A slab cut parallel to the (110) plane of CdMg (about 8 Å thick, with Ca for the outermost Cd) was studied in PBE, where its work function equals 2.50 eV.
The neutral hydrogen interstitial in orthorhombic Zr3HfO8 (Pmm2) (24-atom cell, from the pure elements) was studied in TPSS (remark: doubtful: it includes the strain energy of another functional's geometry), where its formation energy equals 3.02 eV.
Within HSE06, zinc-blende BP (F-43m) is found to have a computed band gap of 1.98 eV. As measured, BP (F-43m) has a band gap of 2.0 eV (zinc blende).
the orthorhombic SnTiO4(100) surface (Cmmm) (10.0 Å film) was studied in PBE, where its mean distance to the nearest neighbour equals 1.954 Å, its distance between the film's outermost nuclei equals 9.429 Å and its shortest distance between two atoms equals 1.857 Å.